DFT results

- Mg₂Si(010) surface (Pnma), film thickness 8.3 Å: PBEsol work function φ 3.74 eV
- Mg₂Zn₃SSe₄ (R3m): PBEsol lowest optical phonon frequency at Γ (imaginary shown as negative) 34.01 cm⁻¹
- Sc5SiS5 (C2/m), (100) surface, 11.0 Å film: r2SCAN+D3(BJ) density of electronic states g(E) within roughly 0.2 eV on either side of the Fermi level 0.319 states/eV per atom
- ScNi₆P₄ (P6̄m2), Cᵢ (q = 0) defect, 33 atoms per supercell: r2SCAN density of electronic states g(E) within roughly 0.4 eV on either side of the Fermi level 0.431 states/eV per atom
- GeSi₁₃ (Imm2), V_Si (q = 0) defect (site 6 of 7), 70-atom cell, Ge-rich growth conditions: r2SCAN+rVV10 defect formation energy 3.56 eV
- BaNb₂O₆ (Pbam): SevenNet-0 (machine-learned potential) compression modulus 103 GPa
- YPd2Sn (Fm-3m), (110) surface, 7.1 Å film: r2SCAN surface energy per unit area 1.07 J/m2
- ZnS₂C₂O₆F₆ (R3̄), ultrathin sheet, 1 ML: MVS calculated band-gap energy 7.13 eV
- SrH₂O₂ (Pnma), Ba_Sr defect, site fraction 1/8: GW (G0W0 from r2SCAN) calculated largest gap near EF 6.594 eV, calculated HOMO-LUMO gap 6.594 eV
- RhIn₅ (I4/mcm), Rhᵢ (q = 0) defect, 24 atoms per supercell: PBEsol density of electronic states g(E) within roughly 0.4 eV on either side of the Fermi level 0.363 states/eV per atom
- Sc₄RhPd₂Ga(101̄0) surface (R3̄m), film thickness 5.3 Å: r2SCAN+SOC (remark: doubtful: it includes the strain energy of another functional's geometry) surface energy per unit area 1.52 J/m2
- RuNiCu8Al2 (P3m1), Au substituting for Ni, 1 in 4: optB88-vdW (remark: doubtful: it includes the strain energy of another functional's geometry) substitution energy E_sub 0.40 eV
- HgSnS(010) surface (P2₁/m), film thickness 11.9 Å: rMS-RPBEl ionization potential 4.06 eV
- BaCuCrTe₃ (P2₁/m): SevenNet-0 (machine-learned potential) Voigt–Reuss–Hill shear modulus 14.00 GPa, aggregate Young's modulus Y (VRH) 37.30 GPa, VRH Poisson's ratio 0.332, vL (polycrystal) 3.017 km/s, aggregate shear-wave velocity VS 1.514 km/s, θD from elastic constants 164.9 K
- Fr2PoCl4Br2 (I4/mmm), (100) surface, 7.7 Å film: r2SCAN ionization potential 7.10 eV
- rhombohedral LaFeO₃ (R3̄c): HSE06 (remark: doubtful) calculated band-gap energy 1.87 eV